(0001)-oriented α-Al2O3 with its surface hydroxylated to 15.3 bridging OH per nm², F atom (bonded to C; one of 3 alike) of intact adsorbed CF3COOH, surface coverage 0.73 nm⁻²; PBEsol ΔSCF on r2SCAN+rVV10 geometries (remark: not checked against measurements; partly dissociated, with a bond stretched by over 18%); core-level F 1s binding-energy shift (relative to F bonded to C in gaseous CF3COOH): -1.94 eV
diamond cubic Si (Fd-3m), interstitial F, charge -1, atom: F with 10 Si at 2.31 to 2.77 Å, part of the defect; r2SCAN ΔSCF (remark: such values missed their lab check, which had only other elements; one k-point can split like atoms by about 0.3 eV); core-level F 1s binding-energy shift (relative to interstitial F at charge +1): -5.49 eV; initial-state part of the F 1s shift (relative to interstitial F at charge +1): -4.52 eV; final-state (screening) part of the F 1s shift (relative to interstitial F at charge +1): -0.97 eV
alpha-quartz SiO2 (P3221), F on O's site next to P on Si's site, charge 0, atom: F with 1 Si at 1.58 Å, part of the defect; r2SCAN ΔSCF (remark: such values missed their lab check, which had only other elements); core-level F 1s binding-energy shift (relative to F on O's site at charge +1): -4.14 eV; initial-state part of the F 1s shift (relative to F on O's site at charge +1): -4.34 eV; final-state (screening) part of the F 1s shift (relative to F on O's site at charge +1): 0.20 eV
OH-terminated amorphous HfO2 (6.7 OH nm⁻²), F atom (bonded to 2 Hf of the surface) of reacted XeF2 (split into Xe (with no bond to the surface) and 2 × F (on Hf)), surface coverage 0.84 nm⁻²; r2SCAN ΔSCF on r2SCAN+rVV10 geometries (remark: not checked against measurements; one small patch, and a learned potential made the glass; other products may be lower); core-level F 1s binding-energy shift (relative to F bonded to Xe in gaseous XeF2): -2.37 eV; initial-state part of the F 1s shift (relative to F bonded to Xe in gaseous XeF2): -1.31 eV; final-state (screening) part of the F 1s shift (relative to F bonded to Xe in gaseous XeF2): -1.06 eV
bare Mo(110), F atom (bonded to 3 Mo of the surface) of the adsorbed product of the step WF6 → WF5* + F*, coverage 0.89 per nm²; RPBE ΔSCF on r2SCAN+rVV10 geometries (remark: not checked against measurements; the product may have lower forms); core-level F 1s binding-energy shift (relative to F bonded to W in gaseous WF6, after adding the adsorbate-free surface's work function): -4.08 eV